Computed values

Calculations on the gas-phase reaction Al(dmap)3 + H2O → Al(OH)(dmap)2 + Hdmap (dmap: 1-dimethylamino-2-propoxo) with PBE0-D3(BJ) (remark: not checked against measurements; the barrier from the reactants' complex may be much higher) yield a one-step activation enthalpy at 298 K relative to the separated reactants of 20.3 kJ/mol and a ΔS$_{act}$ at 298 K, 1 bar (one step, reactants at infinite separation) of -175 J/(mol K).

With HISS, we obtain for Se at the O position in alpha-Al$_2$O$_3$ (total magnetic moment 0 μB for q = +2 and 1 μB for q = +1) (remark: one charge is never the lowest (negative U); a lower electronic state was found; such values missed their lab check) an E$_{em}$^vert (e⁻ capture, initial q = +2) of 3.54 eV, a vertical defect-to-conduction-band transition energy, initial charge +1 of 9.03 eV, a vertical transition energy for radiative hole capture, initial charge state +1 of 0.42 eV and a vertical hole photoionization energy of the defect in charge state +2 of 5.91 eV.

With DFT-HSE06, we obtain for a substitutional Ga dopant next to a Fe interstitial in Si (charge 0, spin 3/2, about C3v symmetry, nucleus: Ga with 4 Si at 2.33 to 2.44 Å and 1 Fe at 2.49 Å, part of the defect, 2.49 Å from the atom with the most spin) a net unpaired spin inside the atomic Voronoi polyhedron of 0.025 electrons, a s-projected spin magnetization within the atom's PAW sphere of -0.003 electrons, an integrated p spin density inside the atomic PAW sphere of 0.019 electrons and a N$_d$↑ − N$_d$↓ in the atom's PAW sphere of 0.006 electrons.

Calculations on the etch step (*Ge)3GeF + H2O(g) → (*Ge)2GeF(OH) + *GeH (H2O breaking the Ge-Ge back bond) on H-terminated Ge(111) (one H per surface Ge atom) (lateral cell size: 1.25 nm²) with HSE06-D3(BJ)//r²SCAN+rVV10 (remark: not checked against measurements) yield a ΔE$_{ads}$ prior to reaction (< 0 when bound) of -0.30 eV and an energy change on forming the product from the separated reactants of 0.69 eV.

Calculations on wurtzite Al$_{0.83}$Sc$_{0.17}$N with 12.5% In on the cation sublattice (fully relaxed Al$_{34}$Sc$_8$In$_6$N$_{48}$ supercell, one special quasi-random structure) with DFT-HSE06 (remark: not checked against measurements) yield a cell parameter a of 3.230 angstrom and a c-axis length of 5.102 angstrom.

Calculations on bond cleavage in gaseous GaHF$_2$⁻ yielding GaF$_2$⁻ and a neutral H atom with ωB97M-V//ωB97X-D3(BJ) (remark: not checked against measurements) yield a fragmentation energy at 0 K of 1.42 eV.

Calculations on the etch step (*O)3SiCl + HF(g) + HF(g) → (*O)3SiF + HCl(g) + HF(g) (HF replacing Cl, with a second HF as the proton's relay) on α-cristobalite SiO$_2$(101) with a surface Cl concentration of 4.9 × 10¹⁴ atoms/cm² (lateral cell size: 1.63 nm²) with r²SCAN+rVV10 yield a pre-reaction highest occupied energy level of the slab with respect to vacuum of -8.57 eV, a pre-reaction lowest unoccupied energy level of the slab with respect to vacuum of -1.77 eV and a difference in outward supercell dipole between the transition state and the starting surface (TS minus surface) of 0.20 e Å.

With DD-RSH-CAM, we obtain for Au at the Zn position in ZnInGaO$_4$ (space group R3m, no. 160) (remark: spin-orbit coupling matters here, and is left out; less sure for a partly filled d or f shell; the host's gap may be too wide; this method missed its lab check) an E(+2/+1) - E$_{VBM}$ of 1.45 eV, an E$_{CBM}$ - E(+2/+1) of 3.02 eV, an E(+1/0) - E$_{VBM}$ of 2.79 eV, a donor ionization energy (+1/0) of 1.68 eV, an acceptor ionization energy (0/-1) of 3.49 eV and an E$_{CBM}$ - E(0/-1) of 0.98 eV.